Relaxed structures from a DFT study of a W vacancy near the interface of amorphous HfO2 on monolayer WSe2

They can include metastable forms and reference structures, such as a clean host or a free molecule. Learned potentials proposed many of the starting structures, and made any amorphous part.

A periodic cell (H8Hf50O104Se32W15, charge +2, net moment 2 μB), relaxed in r2SCAN+rVV10:
209
Lattice="13.1978 0 0 0 11.4296 0 0 0 20.1295" pbc="T T T"
Se 8.779 0.567 1.491
Se 12.022 0.555 1.51
Se 10.372 3.387 1.477
Se 5.282 6.191 1.526
Se 8.626 6.177 1.494
Se 2.061 0.53 1.624
Se 3.636 3.335 1.606
Se 6.91 3.256 1.584
Se 0.423 3.376 1.592
Se 11.961 6.237 1.552
Se 2.022 6.279 1.589
Se 0.387 9.113 1.558
Se 7.022 9.06 1.559
Se 10.274 9.113 1.55
Se 3.697 9.208 1.655
Se 5.927 0.161 2.931
W 11.934 2.421 3.227
W 8.746 2.474 3.156
W 6.967 5.247 3.175
W 0.374 5.303 3.239
W 3.646 5.285 3.245
W 10.291 5.262 3.181
W 8.62 8.042 3.171
W 5.318 8.074 3.195
W 11.933 8.15 3.211
W 10.399 11.075 3.182
W 2.042 2.402 3.317
W 2.017 8.188 3.257
W 0.367 10.994 3.274
W 5.17 2.534 3.376
W 3.504 11.058 3.427
Se 8.636 0.509 4.699
Se 6.986 9.047 4.788
Se 10.231 9.117 4.829
Se 11.925 0.55 4.946
Se 7.038 3.348 4.857
Se 0.345 3.412 4.918
Se 10.303 3.389 4.895
Se 5.337 6.194 4.853
Se 8.623 6.175 4.85
Se 11.899 6.247 4.89
Se 1.993 6.277 4.903
Se 0.343 9.085 4.937
Se 3.712 9.059 4.947
Se 3.589 3.482 5.031
Se 1.892 0.526 5.069
Se 5.121 0.668 5.141
H 5.731 6.852 7.077
O 5.49 3.488 7.274
H 2.664 5.478 7.438
H 8.505 6.991 7.371
H 0.354 0.327 7.603
O 3.467 5.985 7.63
O 0.112 10.818 7.685
O 0.951 2.11 7.763
O 11.016 2.539 7.834
O 6.025 6.442 7.898
O 3.221 9.337 7.913
O 8.406 7.723 7.992
O 4.057 1.023 8.209
Hf 6.004 1.797 8.174
O 13.161 5.089 8.403
O 8.008 1.398 8.464
O 1.08 7.767 8.483
Hf 12.718 3.221 8.634
Hf 4.986 4.769 8.735
Hf 3.061 7.623 8.936
O 11.912 8.665 8.86
O 10.694 6.402 8.999
O 6.049 11.224 8.989
Hf 2.42 1.903 9.057
O 3.218 3.784 9.215
Hf 0.541 9.676 9.206
Hf 4.116 10.499 9.24
Hf 10.007 8.27 9.318
Hf 9.956 2.052 9.374
O 5.112 8.597 9.449
Hf 12.765 6.724 9.498
Hf 6.848 7.536 9.503
O 8.811 3.797 9.615
O 2.101 11.359 9.632
O 5.812 2.957 9.753
O 9.909 11.261 9.751
O 8.135 9.228 9.85
Hf 7.854 11.259 9.902
O 6.458 5.532 10.149
O 0.874 2.977 10.242
O 4.003 6.112 10.184
O 11.742 1.414 10.33
O 11.374 3.738 10.325
O 2.37 9.032 10.386
Hf 9.966 5.232 10.606
O 1.509 6.268 10.61
O 8.832 7.057 10.747
O 13.121 10.739 10.931
Hf 7.344 3.374 11.04
Hf 2.308 4.482 10.986
O 8.414 1.498 11.098
O 3.079 1.816 11.113
O 13.152 8.2 11.061
O 10.504 9.024 11.206
O 11.642 6.178 11.343
O 4.252 10.776 11.354
Hf 11.193 11.153 11.415
O 6.436 7.848 11.621
O 7.09 10.53 11.691
Hf 1.813 11.301 11.731
Hf 12.644 2.746 11.844
Hf 5.2 6.109 11.861
Hf 1.754 7.868 11.99
O 8.905 4.373 12.13
Hf 8.462 8.777 12.099
O 6.334 1.968 12.309
O 0.889 4.292 12.423
O 3.758 4.691 12.353
O 3.815 7.848 12.402
Hf 4.446 1.319 12.453
O 6.37 4.52 12.498
Hf 11.732 7.746 12.609
Hf 5.273 9.395 12.561
O 0.791 1.371 12.693
O 11.292 1.308 12.783
O 9.388 10.715 12.886
O 1.474 9.681 12.982
Hf 7.673 0.561 13.138
O 2.994 0.268 13.396
O 11.819 3.788 13.4
O 0.486 7.24 13.496
O 9.792 8.125 13.523
O 11.93 9.686 13.491
O 5.624 11.332 13.588
O 7.136 8.979 13.731
O 8.56 2.299 13.821
Hf 7.86 4.285 13.93
O 3.753 2.568 13.973
O 5.197 6.353 14.016
O 8.015 6.288 14.082
O 11.499 6.296 14.141
Hf 0.094 5.161 14.189
Hf 10.544 2.463 14.271
Hf 4.273 4.456 14.441
Hf 1.94 1.675 14.472
O 2.619 5.66 14.576
O 4.731 9.046 14.588
Hf 0.456 9.659 14.769
Hf 10.285 10.067 14.793
O 0.741 3.256 14.902
O 6.236 3.958 15.072
O 9.62 4.312 15.148
Hf 6.613 7.553 15.067
O 7.704 11.341 15.111
Hf 9.793 6.537 15.161
Hf 3.404 7.371 15.24
O 10.198 0.695 15.305
O 1.313 11.36 15.396
Hf 5.63 10.747 15.525
O 1.849 8.594 15.747
O 12.051 10.395 15.872
O 10.22 8.374 15.959
O 11.515 2.621 16.109
O 13.091 5.263 16.241
O 7.936 6.885 16.422
O 5.118 7.103 16.352
O 2.344 2.117 16.491
O 6.051 1.169 16.585
O 4.216 4.075 16.55
O 6.599 9.335 16.598
O 4.015 11.061 16.803
Hf 8.35 0.769 16.903
O 8.134 2.859 16.869
Hf 0.214 3.281 16.931
Hf 6.194 3.396 17.038
Hf 11.427 0.561 17.113
O 10.164 5.856 17.129
O 2.86 6.668 17.064
O 9.705 10.587 17.116
O 12.689 7.981 17.174
Hf 10.079 3.728 17.267
Hf 1.95 0.178 17.404
O 0.111 1.205 17.581
Hf 1.542 8.019 17.855
Hf 10.799 8.833 17.869
O 9.988 1.672 17.982
O 6.443 5.141 18.023
Hf 3.21 3.142 18.088
Hf 12.303 6.112 18.101
O 11.859 4.064 18.233
Hf 4.685 6.477 18.174
Hf 8.152 6.432 18.288
O 1.383 9.98 18.33
Hf 5.078 0.518 18.357
O 1.409 3.767 18.417
O 7.32 0.028 18.464
O 8.793 8.393 18.613
Hf 7.005 9.413 18.557
O 5.228 2.58 18.651
O 11.8 10.496 18.655
O 3.115 1.139 18.797
H 12.763 10.358 18.789
O 8.963 4.55 18.936
O 6.383 7.479 18.882
O 0.792 6.608 19.011
O 3.555 8.07 18.951
O 11.078 7.307 19.119
O 3.594 4.995 19.167
H 2.668 5.308 19.241
H 4.026 8.901 19.197
O 5.256 10.196 19.284
H 8.351 3.948 19.38

A periodic cell (H8Hf50O104Se32W15, charge +1, net moment 1 μB), relaxed in r2SCAN+rVV10:
209
Lattice="13.1978 0 0 0 11.4296 0 0 0 20.1295" pbc="T T T"
Se 8.761 0.615 1.522
Se 12.021 0.621 1.51
Se 10.369 3.443 1.477
Se 8.623 6.239 1.48
Se 5.276 6.268 1.518
Se 11.957 6.306 1.533
Se 2.062 0.596 1.628
Se 6.888 3.299 1.568
Se 0.418 3.442 1.581
Se 3.631 3.374 1.593
Se 2.021 6.341 1.578
Se 0.388 9.175 1.555
Se 7.02 9.158 1.577
Se 10.265 9.177 1.562
Se 3.699 9.301 1.66
Se 6.062 0.15 3.136
W 8.728 2.53 3.147
W 11.94 2.486 3.224
W 3.645 5.335 3.22
W 6.959 5.306 3.152
W 10.299 5.322 3.167
W 0.367 5.367 3.225
W 8.606 8.093 3.177
W 5.31 8.155 3.2
W 11.931 8.206 3.207
W 2.019 8.251 3.249
W 10.407 11.143 3.192
W 2.029 2.472 3.309
W 5.15 2.499 3.347
W 0.366 11.059 3.265
W 3.58 11.181 3.407
Se 8.691 0.591 4.749
Se 7.021 3.399 4.814
Se 5.334 6.249 4.83
Se 8.617 6.21 4.835
Se 6.997 9.077 4.809
Se 10.231 9.172 4.827
Se 11.943 0.618 4.944
Se 0.345 3.482 4.915
Se 10.296 3.451 4.881
Se 1.999 6.331 4.884
Se 11.898 6.306 4.88
Se 0.349 9.144 4.922
Se 3.709 9.14 4.93
Se 1.919 0.582 5.039
Se 3.607 3.525 4.996
Se 5.125 0.739 5.25
H 5.747 6.799 7.072
O 5.478 3.473 7.258
H 2.738 5.661 7.333
H 8.509 7.01 7.344
H 0.38 0.397 7.568
O 3.516 6.116 7.687
O 0.149 10.886 7.678
O 0.962 2.118 7.762
O 11.01 2.529 7.817
O 6.098 6.39 7.874
O 8.423 7.722 7.991
Hf 5.99 1.777 8.137
O 2.852 9.419 8.171
O 4.042 1.006 8.266
O 7.992 1.391 8.459
O 13.134 5.085 8.462
O 1.062 7.714 8.539
Hf 12.714 3.213 8.622
Hf 5.006 4.759 8.716
O 11.957 8.674 8.902
O 6.045 11.183 8.949
O 10.707 6.418 9.028
Hf 2.413 1.928 9.084
O 3.187 3.834 9.122
Hf 3.009 7.566 9.126
Hf 0.664 9.69 9.106
Hf 10.031 8.284 9.308
O 5.018 8.561 9.349
Hf 4.088 10.518 9.28
Hf 9.959 2.045 9.355
Hf 6.849 7.514 9.477
O 8.8 3.772 9.602
Hf 12.76 6.725 9.558
O 5.818 2.959 9.72
O 9.896 11.239 9.713
O 2.108 0 9.778
O 8.131 9.22 9.836
Hf 7.835 11.247 9.878
O 0.863 2.962 10.232
O 6.506 5.526 10.152
O 4.078 6.056 10.218
O 11.774 1.367 10.282
O 11.331 3.677 10.316
Hf 9.945 5.214 10.602
O 1.644 6.279 10.599
O 2.27 9.07 10.607
O 8.812 7.051 10.725
O 13.078 10.609 10.919
Hf 7.337 3.343 11.023
Hf 2.381 4.403 10.997
O 8.403 1.47 11.092
O 3.194 2.131 11.111
O 13.133 8.059 11.191
O 10.504 9 11.214
O 4.275 10.796 11.348
O 11.597 6.096 11.398
Hf 11.183 11.128 11.351
O 6.404 7.865 11.576
O 7.074 10.516 11.675
Hf 12.657 2.681 11.813
Hf 1.726 11.037 11.821
Hf 5.244 6.087 11.89
O 8.889 4.351 12.123
Hf 1.725 7.776 12.13
Hf 8.457 8.763 12.069
O 6.301 1.932 12.288
Hf 4.397 1.322 12.43
O 0.897 4.275 12.386
O 3.777 4.697 12.392
O 3.828 7.828 12.432
O 6.369 4.476 12.494
Hf 5.277 9.389 12.582
O 0.776 1.278 12.653
O 11.271 1.266 12.743
Hf 11.704 7.685 12.657
O 9.379 10.686 12.868
Hf 7.65 0.538 13.117
O 1.378 9.538 13.156
O 2.962 0.194 13.362
O 11.805 3.735 13.353
O 9.745 8.069 13.503
O 0.447 7.147 13.617
O 5.615 11.315 13.603
O 7.143 8.954 13.704
O 11.907 9.563 13.654
O 8.559 2.266 13.803
Hf 7.853 4.243 13.93
O 3.695 2.505 13.992
Hf 0.057 5.082 14.142
O 7.984 6.246 14.084
O 5.222 6.322 14.052
Hf 10.541 2.425 14.248
O 11.454 6.222 14.156
Hf 4.26 4.39 14.44
Hf 1.881 1.555 14.466
O 2.654 5.631 14.593
O 4.787 9.012 14.611
O 0.71 3.164 14.85
Hf 10.225 10.059 14.783
Hf 0.336 9.427 15.041
O 6.228 3.903 15.062
O 9.614 4.282 15.138
Hf 6.629 7.543 15.073
O 7.728 11.328 15.099
Hf 9.757 6.514 15.15
O 10.226 0.677 15.297
Hf 3.48 7.319 15.268
O 1.218 11.262 15.439
Hf 5.643 10.733 15.535
O 2.044 8.621 15.799
O 10.16 8.369 15.937
O 11.935 10.326 16.023
O 11.515 2.616 16.1
O 13.151 5.214 16.171
O 7.942 6.853 16.426
O 5.18 7.107 16.4
O 2.299 2.088 16.483
O 4.217 4.012 16.54
O 6.072 1.152 16.585
O 6.653 9.35 16.611
O 4.017 11.065 16.787
Hf 8.318 0.788 16.911
O 8.132 2.875 16.859
Hf 0.242 3.244 16.904
O 12.873 8.032 16.857
Hf 11.406 0.593 17.135
Hf 6.195 3.398 17.05
O 10.197 5.86 17.102
O 2.936 6.608 17.094
O 9.629 10.621 17.16
Hf 10.096 3.74 17.253
Hf 1.938 0.157 17.404
O 0.092 1.204 17.605
Hf 10.807 8.922 17.793
Hf 12.362 6.145 17.919
Hf 1.666 8.027 17.851
O 9.971 1.703 17.989
O 6.448 5.138 18.04
Hf 3.213 3.119 18.086
O 11.897 4.116 18.177
Hf 4.731 6.476 18.22
Hf 8.164 6.441 18.301
O 1.384 9.973 18.343
Hf 5.08 0.503 18.357
O 1.423 3.778 18.385
O 7.309 0.065 18.498
O 5.237 2.564 18.646
O 8.856 8.384 18.598
Hf 7.069 9.439 18.569
O 11.752 10.556 18.707
O 3.121 1.125 18.786
O 8.993 4.57 18.92
O 0.791 6.636 18.909
O 6.443 7.499 18.894
H 12.704 10.423 18.887
O 11.259 7.429 18.959
O 3.606 8.09 18.955
O 3.632 4.965 19.163
H 2.708 5.279 19.242
H 4.094 8.92 19.194
O 5.271 10.16 19.235
H 8.418 3.97 19.413

A periodic cell (H8Hf50O104Se32W15, charge +1, net moment 1 μB), relaxed in r2SCAN+rVV10:
209
Lattice="13.1978 0 0 0 11.4296 0 0 0 20.1295" pbc="T T T"
Se 8.86 0.695 1.484
Se 12.119 0.688 1.53
Se 10.468 3.528 1.491
Se 5.394 6.348 1.546
Se 8.748 6.336 1.493
Se 10.412 9.243 1.535
Se 2.134 0.659 1.647
Se 0.508 3.528 1.578
Se 3.74 3.495 1.613
Se 7.05 3.453 1.563
Se 2.127 6.418 1.593
Se 12.069 6.385 1.554
Se 0.515 9.248 1.585
Se 7.157 9.256 1.558
Se 3.802 9.319 1.668
Se 5.47 0.651 1.765
W 8.83 2.593 3.158
W 12.039 2.568 3.231
W 0.478 5.439 3.244
W 3.744 5.419 3.241
W 7.095 5.404 3.177
W 10.399 5.417 3.185
W 8.743 8.222 3.154
W 5.47 8.25 3.218
W 12.044 8.288 3.225
W 10.479 11.183 3.184
W 2.11 2.565 3.297
W 5.363 2.601 3.312
W 2.144 8.311 3.283
W 0.474 11.133 3.288
W 3.753 11.211 3.368
Se 8.657 0.613 4.654
Se 7.142 3.501 4.848
Se 5.441 6.335 4.839
Se 8.737 6.35 4.847
Se 7.088 9.238 4.79
Se 10.345 9.253 4.845
Se 12.019 0.688 4.938
Se 0.45 3.55 4.928
Se 10.395 3.531 4.884
Se 2.109 6.393 4.915
Se 12.01 6.384 4.899
Se 0.467 9.223 4.948
Se 3.841 9.232 4.948
Se 2.071 0.68 5.005
Se 3.722 3.564 4.96
Se 5.399 0.778 5.061
H 5.713 6.758 7.097
O 5.464 3.476 7.239
H 2.714 5.606 7.361
H 8.469 6.987 7.356
H 0.355 0.365 7.559
O 3.491 6.079 7.689
O 0.118 10.856 7.675
O 0.915 2.092 7.761
O 10.958 2.511 7.802
O 6.073 6.35 7.895
Hf 5.929 1.725 8.043
O 8.377 7.708 7.992
O 2.81 9.391 8.168
O 3.99 0.982 8.275
O 7.94 1.353 8.417
O 13.083 5.05 8.465
O 1.024 7.681 8.539
Hf 12.662 3.176 8.627
Hf 4.98 4.712 8.728
O 11.917 8.648 8.898
O 5.998 11.145 8.915
O 10.66 6.398 9.017
Hf 2.369 1.903 9.086
O 3.146 3.811 9.125
Hf 2.977 7.535 9.122
Hf 0.627 9.658 9.106
Hf 9.892 2.019 9.333
Hf 9.988 8.265 9.308
O 4.981 8.536 9.341
Hf 4.048 10.493 9.274
Hf 6.808 7.488 9.488
O 8.751 3.749 9.582
Hf 12.716 6.697 9.553
O 5.785 2.901 9.676
O 9.841 11.211 9.696
O 8.084 9.199 9.839
O 2.064 11.404 9.786
Hf 7.775 11.23 9.86
O 0.817 2.931 10.234
O 6.478 5.476 10.172
O 4.06 6.05 10.216
O 11.723 1.346 10.258
O 11.282 3.653 10.318
Hf 9.896 5.187 10.588
O 1.615 6.248 10.597
O 2.236 9.043 10.605
O 8.771 7.033 10.722
O 13.028 10.584 10.916
Hf 7.27 3.324 10.998
Hf 2.338 4.369 11.003
O 8.355 1.454 11.061
O 3.151 2.118 11.115
O 13.099 8.03 11.186
O 10.467 8.982 11.211
O 4.252 10.773 11.343
Hf 11.132 11.112 11.329
O 11.548 6.076 11.387
O 6.363 7.843 11.58
O 7.036 10.5 11.675
Hf 12.609 2.654 11.809
Hf 1.673 11.012 11.823
Hf 5.207 6.064 11.896
O 8.83 4.333 12.101
Hf 1.696 7.745 12.126
Hf 8.422 8.749 12.066
O 6.264 1.904 12.28
Hf 4.361 1.29 12.418
O 0.852 4.243 12.386
O 3.73 4.686 12.393
O 6.306 4.437 12.509
O 3.792 7.808 12.453
Hf 5.244 9.373 12.593
O 11.229 1.241 12.73
O 0.732 1.252 12.657
Hf 11.673 7.657 12.652
O 9.344 10.665 12.87
Hf 7.612 0.517 13.119
O 1.34 9.507 13.157
O 2.922 0.168 13.352
O 11.765 3.706 13.354
O 9.714 8.049 13.502
O 0.421 7.102 13.606
O 5.577 11.296 13.617
O 7.117 8.94 13.701
O 11.884 9.526 13.665
O 8.535 2.242 13.787
Hf 7.824 4.218 13.915
O 3.667 2.475 13.987
Hf 0.018 5.05 14.142
O 7.957 6.221 14.079
O 11.421 6.193 14.149
O 5.2 6.302 14.06
Hf 10.508 2.392 14.251
Hf 4.252 4.357 14.433
Hf 1.852 1.532 14.464
O 2.646 5.592 14.607
O 4.766 8.996 14.622
Hf 10.207 10.024 14.778
O 0.675 3.133 14.852
Hf 0.319 9.405 15.046
O 6.216 3.863 15.068
O 9.579 4.253 15.139
Hf 9.728 6.484 15.149
Hf 6.608 7.529 15.071
O 7.686 11.338 15.109
O 10.209 0.641 15.297
Hf 3.463 7.289 15.265
O 1.2 11.236 15.443
Hf 5.614 10.721 15.557
O 2.019 8.586 15.798
O 10.144 8.337 15.936
O 11.913 10.292 16.034
O 11.485 2.591 16.105
O 13.12 5.187 16.171
O 7.922 6.834 16.42
O 5.165 7.099 16.405
O 2.277 2.066 16.482
O 4.204 3.986 16.537
O 6.051 1.122 16.641
O 6.653 9.336 16.6
O 3.997 11.052 16.82
Hf 8.294 0.755 16.938
O 8.116 2.842 16.879
Hf 0.219 3.214 16.907
O 12.851 8.002 16.871
Hf 11.386 0.565 17.137
Hf 6.177 3.369 17.058
O 10.169 5.831 17.105
O 2.926 6.585 17.096
O 9.604 10.588 17.17
Hf 10.074 3.711 17.257
Hf 1.935 0.134 17.407
O 0.072 1.179 17.604
Hf 10.805 8.89 17.787
Hf 12.351 6.114 17.927
Hf 1.656 7.998 17.856
O 9.955 1.67 18.001
O 6.438 5.113 18.039
Hf 3.197 3.101 18.081
O 11.875 4.088 18.185
Hf 4.723 6.455 18.22
Hf 8.161 6.413 18.291
O 1.373 9.947 18.339
Hf 5.069 0.483 18.423
O 1.405 3.761 18.379
O 7.299 0.038 18.542
O 8.857 8.346 18.594
Hf 7.07 9.408 18.561
O 5.211 2.563 18.662
O 11.738 10.531 18.712
O 3.097 1.114 18.799
O 8.98 4.546 18.938
O 0.783 6.604 18.915
O 6.443 7.47 18.898
H 12.693 10.401 18.882
O 11.249 7.398 18.967
O 3.586 8.052 18.981
O 3.61 4.956 19.162
H 2.685 5.274 19.222
H 4.095 8.887 19.175
O 5.252 10.08 19.189
H 8.389 3.946 19.412

A periodic cell (H8Hf50O104Se32W15), relaxed in r2SCAN+rVV10:
209
Lattice="13.1978 0 0 0 11.4296 0 0 0 20.1295" pbc="T T T"
Se 12.074 0.708 1.515
Se 7.023 3.524 1.531
Se 10.453 3.542 1.456
Se 5.36 6.396 1.539
Se 8.746 6.384 1.506
Se 10.436 9.24 1.514
Se 2.098 0.7 1.641
Se 0.466 3.546 1.6
Se 3.69 3.556 1.61
Se 12.059 6.402 1.558
Se 2.097 6.455 1.59
Se 0.502 9.287 1.601
Se 7.139 9.287 1.553
Se 3.77 9.36 1.647
Se 5.384 0.745 1.708
Se 8.569 0.587 1.931
W 11.973 2.571 3.239
W 8.821 2.799 3.161
W 7.061 5.448 3.165
W 10.4 5.409 3.183
W 0.461 5.471 3.249
W 3.711 5.475 3.238
W 5.453 8.306 3.189
W 8.776 8.278 3.167
W 12.029 8.3 3.233
W 10.58 11.095 3.205
W 2.086 2.599 3.297
W 5.33 2.665 3.282
W 2.138 8.343 3.28
W 0.45 11.192 3.291
W 3.727 11.241 3.342
Se 8.486 0.565 4.318
Se 7.107 9.277 4.747
Se 7.104 3.576 4.846
Se 5.42 6.407 4.824
Se 8.735 6.38 4.819
Se 0.414 3.567 4.92
Se 3.695 3.616 4.945
Se 10.377 3.556 4.929
Se 2.087 6.434 4.919
Se 11.998 6.398 4.902
Se 10.374 9.238 4.897
Se 0.467 9.26 4.937
Se 3.837 9.28 4.932
Se 2.066 0.713 4.998
Se 11.992 0.708 4.973
Se 5.4 0.83 4.993
H 5.799 6.678 7.06
O 5.451 3.46 7.249
H 2.768 5.638 7.26
H 8.462 7.033 7.314
H 0.356 0.355 7.557
O 3.512 6.072 7.699
O 0.11 10.854 7.707
O 0.921 2.078 7.77
O 10.954 2.502 7.808
O 6.107 6.312 7.903
Hf 5.927 1.707 8.024
O 8.377 7.718 7.991
O 2.803 9.382 8.182
O 3.993 0.964 8.277
O 7.943 1.332 8.401
O 13.08 5.029 8.489
O 1.027 7.663 8.544
Hf 12.664 3.153 8.628
Hf 4.986 4.695 8.733
O 11.92 8.634 8.905
O 5.999 11.134 8.924
O 10.66 6.386 9.019
Hf 2.375 1.889 9.089
O 3.152 3.797 9.14
Hf 2.981 7.518 9.115
Hf 0.635 9.643 9.111
Hf 9.89 2.009 9.336
Hf 9.989 8.254 9.304
O 4.989 8.526 9.334
Hf 4.052 10.478 9.281
Hf 6.812 7.475 9.483
O 8.746 3.737 9.585
Hf 12.717 6.685 9.556
O 5.795 2.878 9.674
O 9.841 11.203 9.697
O 8.086 9.191 9.849
O 2.073 11.393 9.8
Hf 7.773 11.221 9.863
O 11.733 1.331 10.245
O 0.82 2.913 10.238
O 6.48 5.458 10.191
O 4.074 6.057 10.217
O 11.274 3.634 10.326
Hf 9.893 5.175 10.585
O 1.623 6.233 10.604
O 2.242 9.03 10.616
O 8.771 7.023 10.717
O 13.03 10.568 10.924
Hf 7.264 3.315 11.003
Hf 2.337 4.353 11.007
O 8.351 1.448 11.054
O 3.159 2.106 11.123
O 13.105 8.014 11.189
O 10.47 8.973 11.211
Hf 11.135 11.102 11.322
O 11.546 6.063 11.388
O 4.264 10.757 11.352
O 6.367 7.836 11.585
O 7.038 10.493 11.685
Hf 12.61 2.638 11.806
Hf 1.672 10.991 11.833
Hf 5.212 6.059 11.901
O 8.821 4.335 12.101
Hf 1.706 7.729 12.131
Hf 8.426 8.741 12.066
O 6.267 1.888 12.287
Hf 4.365 1.271 12.423
O 0.852 4.223 12.387
O 3.731 4.684 12.391
O 6.294 4.419 12.526
O 3.799 7.801 12.473
Hf 5.255 9.366 12.612
O 0.732 1.234 12.659
O 11.226 1.233 12.716
Hf 11.678 7.644 12.653
O 9.346 10.654 12.874
Hf 7.613 0.504 13.135
O 1.341 9.486 13.163
O 11.758 3.695 13.345
O 2.923 0.152 13.357
O 9.72 8.036 13.499
O 0.424 7.074 13.599
O 5.58 11.284 13.638
O 7.132 8.933 13.711
O 11.893 9.507 13.676
O 8.54 2.235 13.779
Hf 7.827 4.211 13.92
O 3.67 2.464 13.986
Hf 0.011 5.033 14.136
O 7.957 6.213 14.091
O 11.42 6.18 14.148
O 5.215 6.295 14.069
Hf 10.509 2.381 14.248
Hf 4.269 4.343 14.429
Hf 1.853 1.521 14.466
O 2.665 5.575 14.608
O 4.786 8.986 14.641
O 0.663 3.112 14.843
Hf 10.215 10.012 14.778
O 6.228 3.846 15.078
O 9.578 4.24 15.138
Hf 6.62 7.529 15.091
Hf 0.322 9.385 15.065
O 7.686 11.352 15.126
Hf 9.73 6.474 15.154
O 10.241 0.625 15.274
Hf 3.48 7.274 15.265
O 1.199 11.227 15.446
Hf 5.616 10.716 15.591
O 2.043 8.581 15.786
O 10.149 8.327 15.937
O 11.915 10.274 16.046
O 11.479 2.586 16.103
O 13.126 5.173 16.159
O 7.934 6.83 16.434
O 5.177 7.094 16.416
O 2.273 2.065 16.477
O 4.21 3.97 16.529
O 6.662 9.352 16.641
O 6.059 1.105 16.685
O 12.88 7.99 16.837
O 3.995 11.056 16.835
O 8.116 2.83 16.887
Hf 0.219 3.202 16.903
Hf 8.283 0.744 16.977
Hf 11.387 0.561 17.127
Hf 6.181 3.373 17.075
O 10.185 5.817 17.094
O 2.936 6.574 17.091
O 9.606 10.591 17.154
Hf 10.073 3.707 17.258
Hf 1.94 0.132 17.409
O 0.069 1.175 17.598
Hf 1.667 7.992 17.846
Hf 10.797 8.893 17.788
Hf 12.361 6.105 17.912
O 9.957 1.66 18.004
O 6.441 5.116 18.043
Hf 3.195 3.107 18.082
O 11.879 4.08 18.176
Hf 4.727 6.46 18.235
Hf 8.164 6.422 18.315
O 1.37 9.94 18.32
O 1.4 3.766 18.367
Hf 5.062 0.494 18.467
O 7.316 0.045 18.604
O 8.863 8.357 18.59
Hf 7.065 9.413 18.63
O 5.204 2.579 18.67
O 11.727 10.534 18.709
O 3.09 1.124 18.799
O 8.984 4.55 18.93
O 0.791 6.597 18.895
O 11.258 7.392 18.938
O 6.449 7.468 18.902
H 12.676 10.409 18.906
O 3.587 8.06 18.96
O 3.604 4.961 19.146
H 2.682 5.281 19.223
H 4.086 8.896 19.176
O 5.234 10.079 19.186
H 8.409 3.966 19.442
